{"compound": "orthorhombic MgBaTe2O7", "space_group": "Ama2", "system": "Sr substitutional on Ba, 1 out of 4", "method": "r2SCAN", "lattice parameter along the a axis [Å]": 5.571, "unit-cell edge length b [Å]": 15.13, "c [Å]": 7.305, "⟨d⟩ from the doped site to its 10 NNs [Å]": 2.829, "per-atom volume change ΔV/V_0 [%]": -1.351}
{"compound": "α-chromium(311)", "system": "3.8 Å thick", "method": "r2SCAN", "remark": "doubtful", "magnetic moment per atom [μB/atom]": 0.53}
{"compound": "orthorhombic Ni4SrP2(100)", "space_group": "Cmmm", "system": "9.7 Å thick", "method": "r2SCAN", "mean density of states in a window of roughly ±0.2 eV centred on E_F [states/eV per atom]": 0.705}
{"compound": "orthorhombic SnPdS", "space_group": "Pca21", "method": "PBEsol", "lowest zone-center optical phonon frequency (negative if imaginary) [1/cm]": 82.25}
{"compound": "orthorhombic Ag3Yb5", "space_group": "Fmmm", "system": "neutral N interstitial, ytterbium-rich, 32 atoms/cell", "method": "HSE06", "remark": "doubtful: it includes the strain energy of another functional's geometry", "defect formation energy [eV]": -1.41}
{"compound": "tetragonal Ti2Ba3O6", "space_group": "I4/mmm", "method": "SevenNet-l3i5 (machine-learned potential)", "remark": "without LO-TO splitting", "highest-frequency Γ mode without LO–TO splitting [1/cm]": 526}
{"compound": "orthorhombic ordered La2AsTe0.5S0.5(110)", "space_group": "Imma", "system": "15.3 Å thick", "method": "HSE06", "calculated electronic band gap [eV]": 0.00}
{"compound": "hexagonal Ni12U2P7", "space_group": "P-6", "method": "LDA", "mean density of states in a window of roughly ±0.4 eV centred on E_F [states/eV per atom]": 1.066, "near-E_F spin polarization [%]": 27.04, "maximum spin magnetic moment on a single atom [Bohr magnetons]": 1.407}
{"compound": "tetragonal Al2Ga2Ca", "space_group": "P4/nmm", "method": "PBEsol", "ΔH_f [eV/atom]": -0.30}
{"compound": "mercuric iodide", "system": "neutral Hg vacancy in a sheet, 24-atom supercell", "method": "HISS", "remark": "doubtful", "E_vac − E_VBM [eV]": 7.20}
{"compound": "monoclinic InTi3N", "space_group": "C2/m", "method": "r2SCAN", "shortest nearest-neighbor distance [Å]": 2.064}
{"compound": "tetragonal AlKSiO4", "space_group": "I-4", "system": "neutral Al vacancy, 28-atom supercell, referenced to the pure elements", "method": "r2SCAN", "defect formation energy [eV]": 14.21}
{"compound": "W3MoSSe7", "space_group": "Cm", "method": "r²SCAN+D3(BJ)", "lattice parameter along the a axis [Å]": 26.60, "unit-cell edge length b [Å]": 3.283, "c [Å]": 5.686}
{"compound": "LaY4P5", "space_group": "Immm", "system": "(100) surface, 8.0 Å film", "method": "optB88-vdW", "calculated electronic band gap [eV]": 0.00}
{"compound": "Sn6Fe4Y", "system": "thin (001)-oriented layer, around 9 Å in thickness, indices relative to the ordered structure's axes, outermost Sn exchanged for Ge", "method": "r2SCAN", "remark": "doubtful", "WF [eV]": 4.83}
{"compound": "orthorhombic NiPd2(001)", "space_group": "Immm", "system": "12.2 Å thick", "method": "r2SCAN", "γ_surf [J/m²]": 1.78}
{"compound": "monoclinic ordered Cs0.5K0.5ZnSb0.5P0.5", "space_group": "C2/m", "method": "PET-MAD-S 1.6 (machine-learned potential)", "average volume per atom [Å3/atom]": 29.7}
{"compound": "trigonal ordered Hg0.375Zn0.625S0.875Se0.125", "space_group": "P3m1", "system": "neutral Hg vacancy (site 3 of 3), 48-atom supercell, referenced to the pure elements", "method": "optPBE-vdW", "remark": "doubtful: it includes the strain energy of another functional's geometry", "defect formation energy [eV]": 1.18}
{"compound": "tetragonal Sn2ScLa9", "space_group": "P4/mmm", "system": "neutral La interstitial, 24-atom supercell", "method": "PBEsol", "mean density of states in a window of roughly ±0.4 eV centred on E_F [states/eV per atom]": 1.210}
{"compound": "Mn2SCl2", "space_group": "C2/m", "method": "r²SCAN+rVV10", "maximum spin magnetic moment on a single atom [Bohr magnetons]": 4.462}
{"compound": "Sn2Ge5Si", "space_group": "P3m1", "system": "Sb substituting for Sn (next to 4 Ge), 25% Sb", "method": "TPSS", "calculated E_gap (HOMO-LUMO) [eV]": 0.000}
{"compound": "AlB3PSbAs2", "space_group": "Cm", "method": "r2SCAN", "average distance between As and its 4 nearest neighbours [Å]": 2.218, "average distance between Sb and its 4 nearest neighbours [Å]": 2.342}
{"compound": "hexagonal RuScSi", "space_group": "P-62m", "system": "Bi substitutional on Si (9-fold site), 1 out of 9", "method": "PET-MAD-S 1.6 (machine-learned potential)", "substitution energy E_sub [eV]": 1.69}
{"compound": "cubic perovskite FeBaO3", "system": "Cs substitutional on Ba, 1 out of 8", "method": "BEEF-vdW", "remark": "doubtful: it includes the strain energy of another functional's geometry", "substitution energy E_sub [eV]": 5.66}